Simulation summary

wurtzite cadmium(II) sulfide, germanium-on-sulfur substitution (GeS), Δμ_i = 0 for all elements, relative to the elemental phases by HSE (remark: not checked against measurements) -> formation energy with Fermi level at valence band top (charge -1) 5.95 eV
Ge in place of one Mo atom 2.3 Å below the Mo/Si-terminated tetragonal MoSi2(110) surface by rev-vdW-DF2 (remark: this method missed its lab check on pure metals; metastable, as a structure with a displaced host atom lies lower) -> substitution energy (Ge taken from solid Ge, Mo returned to solid Mo) 3.82 eV, segregation energy (from the like site 4.6 Å deep, negative if this site is favored) -0.98 eV
the gas-phase dissociative electron attachment e⁻ + SnCl2(OMe) → SnCl(OMe) + Cl⁻ by B2GP-PLYP-D3(BJ)//ωB97X-D3(BJ) (remark: not checked against measurements) -> thermochemical threshold energy at 0 K -1.83 eV
3C-SiC (F-43m), Mg on C's site, charge +4, Mg relaxed off the site, like an interstitial beside a vacancy, no free-carrier scattering, 1e20 defects/cm³ by r2SCAN + T-matrix and Boltzmann transport (remark: this method missed its lab check on dopants that give free carriers; the defect's scattering is probably a little low) -> mean phonon-defect scattering rate from the force-constant change alone (2 THz) 0.86 ns⁻¹, mean phonon-defect scattering rate from the force-constant change alone (3 THz) 7.8 ns⁻¹, mean phonon-defect scattering rate from the force-constant change alone (4 THz) 120 ns⁻¹, mean phonon-defect scattering rate from the force-constant change alone (6 THz) 140 ns⁻¹, mean phonon-defect scattering rate from the force-constant change alone (8 THz) 160 ns⁻¹, mean phonon-defect scattering rate from the force-constant change alone (12 THz) 160 ns⁻¹
EtNH2 adsorbed on β-Si3N4(0001) with 6.0 NH2 and 6.0 NH per nm², molecular adsorption, coverage 0.67 nm⁻² by r2SCAN+rVV10 -> deformation energy of the surface 0.01 eV, deformation energy of the adsorbate 0.00 eV, interaction energy of the deformed adsorbate and surface -0.41 eV, nonlocal dispersion term of the adsorption energy -0.19 eV
platinum (#225), boron interstitial (B_i), lowest-energy site, B coordinated by 6 Pt, relative to α-rhombohedral B by r²SCAN (remark: this method missed its lab check on heats of solution; run without spin, though r2SCAN would give the crystal moments) -> solution energy (without zero-point energy) -0.34 eV
SiMe4 adsorbed on hydroxylated hexagonal La2O3(0001), with 10.0 OH per nm², molecular adsorption, coverage 0.83 nm⁻² by ωB97M-V//r2SCAN+rVV10 (remark: not checked against measurements; one of several forms of this termination; the surface is metastable, as it has a lower form) -> adsorption energy (negative if bound) -0.54 eV
Mn_Al at the Σ5 (310)[001] STGB of CsCl-type IrAl, 0.85 nm² per solute atom by GGA-PBEsol (remark: not checked against measurements) -> segregation energy from a substitutional site in bulk IrAl (negative if bound) (most stable site) 0.04 eV
a-InGaZnO4 (cooling rate 3 K/ps), O atom (bonded to 1 In and 3 Zn; 3.51 Å from the defect) at an O vacancy holding one H (charge -1; as H on metal; the missing O was bonded to 1 Ga and 3 Zn; nearest metals Zn at 2.0 Å, Ga at 2.0 Å, In at 2.1 Å, Zn at 2.8 Å and Ga at 2.9 Å) by r²SCAN (remark: not checked against measurements; a learned potential made the glass; metals trap two of the electrons, and in HSE06 such forms are almost never as stable as charge +1; without the cell's charged background, about 0.2 eV higher per unit of positive charge; with the core hole its sign may differ) -> initial-state O 1s binding-energy shift (relative to its element's mean in the defect-free film) 0.20 eV, initial-state O 1s binding-energy shift (relative to the same atom without the defect) -0.13 eV
the aqueous cleavage of the Si-O bond of Si(OH)F2-OH by acid hydrolysis with H3O⁺, 3 further explicit waters, etchant at 1 mol/L, associative path by B3LYP-D4/C-PCM (remark: this method missed its lab check; probably too high, as the hydronium must stay beside the bond) -> Gibbs energy rise at 25 °C (between the two points that set ωB97M-V's barrier) 54.8 kJ/mol
a-SiCN:H with 21 at.% H (modeled as Si46N32C26H28), reaction Si-C + H2O → Si-OH + H-C of one molecule with one Si-C bond, one representative site, d(Si–C) = 1.9 Å, attacked Si bound to 2 N + 2 C, leaving C to 2 H + 2 Si, ∠Si–C–X = 107°, 110°, 112° by rev-vdW-DF2 on r2SCAN+rVV10 geometries (remark: barely checked against measurements; the glass is a bond-switching model; this glass's gap and easiest reactions may be those of defects; probably about 0.2 eV too low, to judge by coupled cluster on molecules) -> transition-state energy (relative to the free gas and the empty glass) 2.46 eV
gaseous BBrI, name: bromoiodoboron by ωB97M-V//ωB97X-D3(BJ) -> B 2p share of the orbital emptied by vertical ionization 33 %, B 2s share of the orbital emptied by vertical ionization 23 %, I 5p share of the orbital emptied by vertical ionization 20 %, Br 4p share of the orbital emptied by vertical ionization 15 %, share of the orbital emptied by vertical ionization that lies outside the free atoms' occupied shells 9 %, root-mean-square radius of the orbital emptied by vertical ionization 1.9 Å
a-HfO2 with an OH site density of 6.7 sites/nm², inhibitor layer of trimethoxy(propyl)silane (bound by Si(nPr)(OMe)3 + H* → SiC5H13O2* + CH4O), cell footprint 1.19 nm² by HSE06-D3(BJ)//r2SCAN+rVV10 (remark: r2SCAN+rVV10 missed its lab check on layers' densities and losses; one patch of a glass that a learned potential made) -> saturation coverage (until sites run out or further molecules gain over 0.6 eV less than the first) 2.5 molecules per nm²
amorphous SiO2 with a surface OH concentration of 4.1 × 10¹⁴ cm⁻², etch step (*O)3SiF + HF(g) → (*O)2SiF2 + *OH (HF breaking the Si-O back bond), Si site with initial d(Si–F) = 1.58 Å and d(Si–O) = 1.60, 1.61, 1.63 Å, 1.45 nm² supercell by transition-state theory on r2SCAN+rVV10 (remark: this method missed its lab check on barriers; one patch of a glass that a learned potential made; one site of one small amorphous model; the reference surface relaxed to a lower form; the surface is metastable, as it has a lower form) -> log10 of the rate of crossing the barrier in s⁻¹ (from the gas at 1 Torr, per free site, 25 °C) -9.8, log10 of the rate of crossing the barrier in s⁻¹ (from the gas at 1 Torr, per free site, 250 °C) -4.6, log10 of the rate of crossing the barrier in s⁻¹ (from the gas at 1 Torr, per free site, 600 °C) -1.7, log10 of the rate constant of crossing the barrier in s⁻¹ (from the adsorbed state, 25 °C) -7.3, log10 of the rate constant of crossing the barrier in s⁻¹ (from the adsorbed state, 250 °C) 1.1, log10 of the rate constant of crossing the barrier in s⁻¹ (from the adsorbed state, 600 °C) 5.6
extra O atom at an interstitial site near the amorphous HfO2/amorphous InGaZnO4 interface, 0.5 Å into the amorphous HfO2 from interface 1, bonded to 1 Hf + 1 O + 1 Zn at charge 0, bonded to 1 Hf + 1 In + 1 Zn at charge -2 by r²SCAN (remark: one site in one model; includes a wider rearrangement of the stack; not converged with the cell's size; its depth differs with its charge; the same calculation in HSE06 missed its lab check) -> transition level above valence band of amorphous InGaZnO4 (0/-2) 1.14 eV
Ru on Al's site in a stack of amorphous Al2O3 between Ru(0001) electrodes, N = 10.5×10¹³ cm⁻², 2.0 Å from the electrode's outermost plane at interface 1, site with 3 O and 2 Ru bonds by GGA-PBEsol (remark: one site in one model; only its sign was checked against measurements) -> shift of the electron barrier (positive if the effective work function rises) 0.39 eV